First-principles data

r2SCAN ΔSCF on r2SCAN+rVV10 geometries run on bare monoclinic HfO2(-111), surface Hf atom (bonded to 5 O, and to O of the adsorbate; 1.0 Å below the adsorbate-free surface's top heavy atom) beside intact adsorbed acetone, coverage 0.76 per nm² (remark: its lab check passed, but had no case like this; a bond of the surface opens; less sure for a transition metal in a compound) finished: Hf 4f7/2 CLS relative to the substrate component = -0.28 eV, initial-state contribution to the Hf 4f7/2 core-level shift relative to the substrate peak = -0.45 eV, final-state component of the Hf 4f7/2 CLS (referenced to the substrate line) = 0.17 eV
PBEsol ΔSCF on r2SCAN+rVV10 geometries run on α-cristobalite SiO2(101) with 4.9 single silanols per nm², Hf atom (in C6H17HfN2S; bonded to 2 N and S, and to 2 O of the surface) of the adsorbed product of the step O-Hf(NEtMe)3* + H2S → O-Hf(NEtMe)2(SH)* + HNEtMe (earlier: Hf(NEtMe)4 binds at O-H and loses NEtMe as HNEtMe), coverage 0.61 per nm² (remark: not checked against measurements; the product may have lower forms; less sure for a transition metal in a compound) finished: hafnium 4f7/2 photoemission binding-energy shift ΔEb, referenced to Hf bound to 4 N in tetrakis(ethylmethylamino)hafnium gas = 0.87 eV